crystal	system	functional	remark	result
thallium-doped Si3Ge (P-4m2) with [Tl_Si] = 1.5×10²¹ cm⁻³ (4.17% of that sublattice)	ordered (non-random) alloy, ordered array of neutral dopants, site adjacent to 2 Si and 2 Ge atoms, undoped-host r2SCAN cell, site point group C2v, SOC off	TASK on r2SCAN geometries	not checked against measurements; another form is close in energy, and other methods may prefer it	dopant scattering potential for holes (rms matrix element times cell volume, between states 0.81 Å⁻¹ apart and 0.34 eV from the band edge) 200 eV Å³
Mg-doped Ge (Fd-3m, 6.8×10²⁰ cm⁻³, 1.56 at.% substitutional Mg)	periodically doped with neutral impurities, r2SCAN cell parameters from before doping, excluding SOC, CB edge read at the L point	TASK on r2SCAN geometries	not checked against measurements	dopant scattering potential for holes (rms matrix element times cell volume, between states 0.55 Å⁻¹ apart and 0.38 eV from the band edge) 170 eV Å³